When a pair made of a carbon-on-phosphorus substitution and phosphorus on the indium site in zinc-blende InP (charge 0, spin 1/2, about Cs symmetry, nucleus: In with 4 P at 2.56 to 2.58 Å, 2.58 Å from the atom with the most spin) is calculated with DFT-HSE06 (remark: the isotropic part lacks core polarization), the ¹¹⁵In HFC tensor principal value closest to zero is 217 MHz, the intermediate-magnitude principal value of the ¹¹⁵In hyperfine tensor is 223 MHz and the principal ¹¹⁵In hyperfine coupling constant of largest magnitude is 260 MHz.

When Tc on Ga's site in InGaZnO4 (P2/m) (Ga and Zn ordered in rows, charge +1, spin 3/2, about Cs symmetry, nucleus: In with 6 O at 2.13 to 2.23 Å, 3.66 Å from the atom with the most spin, mean of 2 alike) is calculated with DFT-HSE06 (remark: the isotropic part lacks core polarization), the ¹¹⁵In HFC tensor principal value closest to zero is 17.7 MHz, the intermediate-magnitude principal value of the ¹¹⁵In hyperfine tensor is 17.9 MHz and the principal ¹¹⁵In hyperfine coupling constant of largest magnitude is 21.8 MHz.